First-principles data

1. O$_{2}$ adsorbed at Ir(111) with 2.5 nm⁻² of pre-adsorbed Me-amd, 1.61 nm² cell, Me-amd: N,N'-dimethylacetamidinate: rev-vdW-DF2 (remark: an adsorbed state may be short-lived) shortest O–Ir bond length between adsorbate and surface 1.99 Å, O-O bond length of the adsorbed species 1.46 Å